Simulation summary

When a surface Ta atom (bonded to 2 H and 10 Ta, and to C and Si of the adsorbate; 0.2 Å above the adsorbate-free surface's top heavy atom) beside reacted SiHMe3 (split into C3H9Si (on Ta) and H (on Ta)) on pristine tantalum (110) substrate (coverage 0.81 per nm²) is calculated with RPBE ΔSCF on r2SCAN+rVV10 geometries (remark: its lab check passed, but had no case like this; other products may be lower), the Ta 4f7/2 binding energy (referenced to the Fermi level, calibrated to one measured line) is 22.25 eV and the Ta 4f7/2 binding energy shift relative to the substrate peak is 0.68 eV.

When a surface Ta atom (bonded to 5 N, and to C of the adsorbate; 0.6 Å below the adsorbate-free surface's top heavy atom; one of 2 alike) beside reacted CF (split into C (on N and Ta) and F (on Ta)) on uncovered, distorted (100) face of TaN in its cubic phase (coverage 0.65 per nm²) is calculated with PBEsol ΔSCF on r2SCAN+rVV10 geometries (remark: its lab check passed, but had no case like this; the thin slab distorts; the surface is metastable, as it has a lower form; the slab is probably too thin, so it may be 0.4 eV off; its calibration, in a metal, may not carry over; other products may be lower), the Ta 4f7/2 binding energy (referenced to the Fermi level, calibrated to one measured line) is 23.79 eV.